Simulation summary

SCAN+rVV10 gives SrCrF5 in C2/c a maximum atom-resolved spin moment of 2.819 μB.

Measurements on Sb2S3 (Pnma) find a band gap of 1.7 eV (antimonite). HSE06+D3(BJ) predicts that stibnite Sb2S3 has a computed widest DOS gap near the Fermi level E_F of 1.814 eV and a computed E_LUMO − E_HOMO of 1.814 eV.

DFT (r2SCAN) predicts that the (1 0 0) surface of Ca2Bi3 in #12 (film thickness 12.0 Å) has a D(E) averaged from about 0.2 eV below to about 0.2 eV above E_F of 0.500 states/eV per atom.

HSEsol gives Sr4STe2Se in #65 a computed band gap E_g of 2.6 eV.

DFT (PBEsol) gives the (1 0 0) surface of Fe3Al2B2 in #65 (film thickness 5.8 Å) (remark: doubtful: the cells may differ in a second way, such as a distortion that only some of them made, so their differences needn't come from the stated change) a work function Φ of 4.4 eV.

DFT (PBEsol) predicts that a neutral Sc-on-Ru antisite in ScNbRuRh in F-43m (32-atom cell) has a D(E) averaged from about 0.4 eV below to about 0.4 eV above E_F of 0.842 states/eV per atom.

DD-r2SCANH gives C at the N position (site 1 of 4) in GaAl4BN6 in #143 (sublattice concentration 1/18) a computed widest DOS gap near the Fermi level E_F of 4.032 eV, a computed E_LUMO − E_HOMO of 0.000 eV, a net spin magnetization integrated over the cell of 1 μB and a maximum atom-resolved spin moment of 0.366 μB.

DFT (r2SCAN) predicts that a neutral O interstitial in Zn6S2SeTe3 in #8 (36-atom supercell) (remark: doubtful: a label or description may not fit the structure that was computed) has a maximum atomic displacement in the host lattice of 0.726 Å.

PET-OMat-S (machine-learned potential) predicts that a neutral Au-on-Nb antisite in NbAu2 in I4/mmm (27-atom cell, Nb-rich) has a defect formation energy of 1.3 eV.

DFT (PBEsol) gives a neutral vacant Ga site in Ca2GaBi4 in #139 (supercell size: 28 atoms, reference: pure elements) a defect formation energy of 0.2 eV.

r2SCAN+D3(BJ)-ATM gives a neutral Te vacancy (site 6 of 6) in MgCd2Zn3Te6 in Pmm2 (24-atom cell, from the pure elements) a defect formation energy of 2.9 eV.

hybrid DFT (HSE06) gives a neutral Rh vacancy (site 1 of 4) in Rh9Co2Zn in P4/mmm (48-atom cell) a maximum atom-resolved spin moment of 2.458 μB.

PBEsol+D3(BJ) predicts that SiS2 in #14 has a m_e* of 0.58 m0.

SG4 gives Pb2CN2Br2 in C2/m a m_e* of 0.52 m0.

hybrid DFT (HSE06) predicts that wurtzite BeO in P63mc has a median ħω of optical transitions of 16.43 eV.

DFT (r2SCAN) gives Ga at the Hg position in AgCuHgGeSe4 in #82 (sublattice concentration 1/4) a ΔE_sub of -0.3 eV.

hybrid DFT (HSE06) gives BaPbOsO6 in #149 a computed widest DOS gap near the Fermi level E_F of 1.052 eV and a computed E_LUMO − E_HOMO of 1.052 eV.

hybrid DFT (HSE06) predicts that CsAlSe2 in #40 has an a of 6.135 Å, a b-axis lattice constant of 13.18 Å, a lattice parameter c of 7.819 Å, a density of 3.340 g/cm^3, an average nearest-neighbour interatomic distance of 2.713 Å and a shortest nearest-neighbor distance of 2.388 Å.

hybrid DFT (HSE06) predicts that a neutral C interstitial in MoCo2Al in #123 (supercell size: 32 atoms, reference: pure elements) (remark: doubtful: it includes the strain energy of another functional's geometry) has a defect formation energy of 0.2 eV.

DFT (LDA) predicts that a neutral vacant Ti site in KTiS2 in #160 (supercell size: 28 atoms, reference: pure elements) (remark: doubtful: it includes the strain energy of another functional's geometry) has a defect formation energy of 3.3 eV.

PET-OMAD-S (machine-learned potential) predicts that a neutral Ga-on-Cu antisite in chalcopyrite CuGaSe2 in I-42d (32-atom cell, from the pure elements) has a defect formation energy of 1.2 eV.

hybrid DFT (HSE06) gives the (10-10) surface of BaPdAg2 in R-3m (8.0 Å film) a computed band gap E_g of 0.0 eV.

PET-MAD-S 1.6 (machine-learned potential) gives the (0 1 0) surface of VW2GeSi5 in #42 (film thickness 13.6 Å) a γ_surf of 2.4 J/m2.

DFT (PBEsol) predicts that the (0 1 0) surface of In2AlBSb4 in #8 (film thickness 6.4 Å) has a work function Φ of 4.8 eV.